Computed values

F15Hf3Y (space group P-1) / DFT-r2SCAN / number of electrons in occupied 4d states per Y atom 0.9 / occupied Y 4d band centre relative to the VBM -2.62 eV / number of electrons in occupied 5d states per Hf atom 1.4 / occupied Hf 5d band centre relative to the VBM -3.09 eV / number of electrons in occupied 2p states per F atom 5.6 / occupied F 2p band centre relative to the VBM -1.81 eV
FeMnO8P2 (space group Pmn21) / r²SCAN+U / number of electrons in occupied 3d states per Mn atom 4.9 / occupied Mn 3d band centre relative to the VBM -3.37 eV / number of electrons in occupied 3d states per Fe atom 5.6 / occupied Fe 3d band centre relative to the VBM -6.25 eV / number of electrons in occupied 3p states per P atom 1.0 / occupied P 3p band centre relative to the VBM -5.62 eV
BaCu4SeS2 (space group P4/mmm) / DFT-r2SCAN / number of electrons in occupied 3p states per S atom 5.2 / occupied S 3p band centre relative to the VBM -4.67 eV
RbSrAcCl6 (space group P-31c) / r²SCAN+rVV10 / number of electrons in occupied 4p states per Rb atom 6.0 / occupied Rb 4p band centre relative to the VBM -7.97 eV / number of electrons in occupied 6d states per Ac atom 1.5 / number of electrons in occupied 5f states per Ac atom 0.5 / occupied Ac 5f band centre relative to the VBM -0.65 eV / number of electrons in occupied 3p states per Cl atom 5.6
AgCF3O3S (space group R-3) / r²SCAN+rVV10 / number of electrons in occupied 2p states per O atom 4.8 / occupied O 2p band centre relative to the VBM -4.02 eV / number of electrons in occupied 2p states per F atom 5.1 / occupied F 2p band centre relative to the VBM -5.99 eV
K2PtSTe (space group Imm2) / r²SCAN+rVV10 / number of electrons in occupied 5p states per Te atom 4.7 / occupied Te 5p band centre relative to the VBM -2.40 eV / number of electrons in occupied 3p states per S atom 4.9 / occupied S 3p band centre relative to the VBM -2.66 eV
KLaNaNbO5 (space group P4/nmm) / DFT-r2SCAN / number of electrons in occupied 3p states per K atom 6.0 / occupied K 3p band centre relative to the VBM -12.49 eV / number of electrons in occupied 5d states per La atom 1.1 / occupied La 5d band centre relative to the VBM -2.28 eV / number of electrons in occupied 4f states per La atom 0.2 / occupied La 4f band centre relative to the VBM -1.07 eV
Ga2O5P (space group P-1) / DFT-r2SCAN / number of electrons in occupied 2p states per O atom 5.0 / occupied O 2p band centre relative to the VBM -3.60 eV
CuInS4Si (space group I-4) / DFT-r2SCAN / number of electrons in occupied 3d states per Cu atom 9.8 / occupied Cu 3d band centre relative to the VBM -1.17 eV / number of electrons in occupied 5s states per In atom 1.0 / occupied In 5s band centre relative to the VBM -6.77 eV / number of electrons in occupied 5p states per In atom 1.5 / number of electrons in occupied 3p states per Si atom 2.2
Pd3S4Sm (space group Pm-3n) / DFT-r2SCAN / number of electrons in occupied 5d states per Sm atom 1.8 / number of electrons in occupied 4d states per Pd atom 9.0 / occupied Pd 4d band centre relative to E_F -3.27 eV / number of electrons in occupied 3p states per S atom 4.5 / occupied S 3p band centre relative to E_F -4.38 eV
C14H18Cl2N6O6Pd (space group P-1) / r²SCAN+rVV10 / number of electrons in occupied 2p states per N atom 3.1 / occupied N 2p band centre relative to the VBM -5.42 eV / number of electrons in occupied 1s states per H atom 0.7 / occupied H 1s band centre relative to the VBM -6.03 eV / number of electrons in occupied 3p states per Cl atom 5.5 / occupied Cl 3p band centre relative to the VBM -1.75 eV
Cl7CsSn2Tl2 (space group Imm2) / r²SCAN+rVV10 / number of electrons in occupied 5p states per Cs atom 6.0 / occupied Cs 5p band centre relative to the VBM -7.76 eV / number of electrons in occupied 6s states per Tl atom 1.9 / occupied Tl 6s band centre relative to the VBM -4.13 eV / number of electrons in occupied 6p states per Tl atom 0.8 / number of electrons in occupied 5s states per Sn atom 1.8
Cl8EuFe2 (space group P2/c) / r²SCAN+U+rVV10 / number of electrons in occupied 5d states per Eu atom 1.3 / number of electrons in occupied 4f states per Eu atom 6.8 / occupied Eu 4f band centre relative to the VBM -0.14 eV / number of electrons in occupied 3d states per Fe atom 5.9 / occupied Fe 3d band centre relative to the VBM -7.17 eV / number of electrons in occupied 3p states per Cl atom 5.5
Au7Ge2In2 (space group C2/m) / DFT-r2SCAN / number of electrons in occupied 5d states per Au atom 9.6 / occupied Au 5d band centre relative to E_F -4.80 eV / number of electrons in occupied 5s states per In atom 1.4 / occupied In 5s band centre relative to E_F -5.59 eV / number of electrons in occupied 5p states per In atom 2.1 / occupied In 5p band centre relative to E_F -4.16 eV
Cs2PaU2S6 (space group C2/m) / r²SCAN+rVV10 / number of electrons in occupied 5p states per Cs atom 6.0 / occupied Cs 5p band centre relative to the VBM -9.91 eV / number of electrons in occupied 6d states per Pa atom 2.4 / number of electrons in occupied 5f states per Pa atom 1.8 / occupied Pa 5f band centre relative to the VBM -1.19 eV / number of electrons in occupied 6d states per U atom 2.0
C13H14ClN5 (space group P-1) / r²SCAN+rVV10 / number of electrons in occupied 3p states per Cl atom 5.1 / occupied Cl 3p band centre relative to the VBM -4.08 eV
AlCCrTi (space group P-3m1) / DFT-r2SCAN / number of electrons in occupied 2p states per C atom 3.3 / occupied C 2p band centre relative to E_F -4.15 eV
Cs2TiO(P2O7) (space group Pnma) / DFT-r2SCAN / number of electrons in occupied 2p states per O atom 5.0 / occupied O 2p band centre relative to the VBM -2.37 eV
Cu3Zn4 (space group P63/m) / DFT-r2SCAN / number of electrons in occupied 3d states per Cu atom 9.8 / occupied Cu 3d band centre relative to E_F -3.35 eV / number of electrons in occupied 3d states per Zn atom 10 / occupied Zn 3d band centre relative to E_F -7.83 eV
B2BaCuO5 (space group C2) / DFT-r2SCAN / number of electrons in occupied 2p states per O atom 5.1 / occupied O 2p band centre relative to the VBM -3.62 eV
Bi14O36Se5 (space group C2) / DFT-r2SCAN / number of electrons in occupied 6s states per Bi atom 1.8 / occupied Bi 6s band centre relative to the VBM -7.91 eV / number of electrons in occupied 6p states per Bi atom 1.3 / occupied Bi 6p band centre relative to the VBM -3.30 eV / number of electrons in occupied 4p states per Se atom 1.4 / occupied Se 4p band centre relative to the VBM -5.91 eV
Ag10SrY (space group Pmmm) / DFT-r2SCAN / number of electrons in occupied 4d states per Y atom 2.0 / occupied Y 4d band centre relative to E_F -2.21 eV / number of electrons in occupied 4d states per Ag atom 9.9 / occupied Ag 4d band centre relative to E_F -4.93 eV
Co2Ga3Hf3Ni (space group P-62m) / DFT-r2SCAN / number of electrons in occupied 5d states per Hf atom 3.1 / occupied Hf 5d band centre relative to E_F -2.47 eV / number of electrons in occupied 3d states per Co atom 7.8 / occupied Co 3d band centre relative to E_F -1.92 eV / number of electrons in occupied 3d states per Ni atom 8.8 / occupied Ni 3d band centre relative to E_F -2.09 eV
PtRh6W (space group C2/m) / DFT-r2SCAN / number of electrons in occupied 5d states per W atom 4.7 / occupied W 5d band centre relative to E_F -3.47 eV / number of electrons in occupied 4d states per Rh atom 8.2 / occupied Rh 4d band centre relative to E_F -3.09 eV / number of electrons in occupied 5d states per Pt atom 8.9 / occupied Pt 5d band centre relative to E_F -3.63 eV
C2H4Cl2HgN4 (space group P21/c) / r²SCAN+rVV10 / number of electrons in occupied 5d states per Hg atom 9.9 / occupied Hg 5d band centre relative to the VBM -5.19 eV / number of electrons in occupied 2p states per C atom 2.8 / occupied C 2p band centre relative to the VBM -4.66 eV / number of electrons in occupied 2p states per N atom 3.3 / occupied N 2p band centre relative to the VBM -4.63 eV
Ag2Cr2O6Pd (space group C2/m) / r²SCAN+U / number of electrons in occupied 2p states per O atom 5.0 / occupied O 2p band centre relative to the VBM -3.87 eV
Ga2GeS4 (space group Cccm) / DFT-r2SCAN / number of electrons in occupied 4s states per Ge atom 1.9 / occupied Ge 4s band centre relative to the VBM -6.42 eV / number of electrons in occupied 4p states per Ge atom 1.6 / number of electrons in occupied 4s states per Ga atom 0.9 / occupied Ga 4s band centre relative to the VBM -7.12 eV / number of electrons in occupied 4p states per Ga atom 1.7
AlBa2Ga2 (space group C2/m) / DFT-r2SCAN / number of electrons in occupied 5p states per Ba atom 5.9 / occupied Ba 5p band centre relative to E_F -13.95 eV / number of electrons in occupied 4s states per Ga atom 1.3 / occupied Ga 4s band centre relative to E_F -6.00 eV / number of electrons in occupied 4p states per Ga atom 2.7 / occupied Ga 4p band centre relative to E_F -1.81 eV
GaPS2Se2 (space group C2) / r²SCAN+rVV10 / number of electrons in occupied 3p states per S atom 4.5 / occupied S 3p band centre relative to the VBM -2.83 eV
AcCFN2 (space group P21/m) / DFT-r2SCAN / number of electrons in occupied 2p states per N atom 3.8 / occupied N 2p band centre relative to the VBM -2.92 eV / number of electrons in occupied 2p states per F atom 5.4 / occupied F 2p band centre relative to the VBM -4.21 eV
CuGe6Tb2 (space group Amm2) / DFT-r2SCAN / number of electrons in occupied 5d states per Tb atom 2.3 / occupied Tb 5d band centre relative to E_F -2.93 eV / number of electrons in occupied 3d states per Cu atom 9.7 / occupied Cu 3d band centre relative to E_F -4.41 eV / number of electrons in occupied 4s states per Ge atom 1.4 / occupied Ge 4s band centre relative to E_F -8.83 eV
Y4GeSiS2 (space group I-4m2) / DFT-r2SCAN / number of electrons in occupied 4d states per Y atom 2.0 / number of electrons in occupied 4s states per Ge atom 1.4 / occupied Ge 4s band centre relative to E_F -7.91 eV / number of electrons in occupied 4p states per Ge atom 3.2 / occupied Ge 4p band centre relative to E_F -1.40 eV / number of electrons in occupied 3p states per Si atom 3.2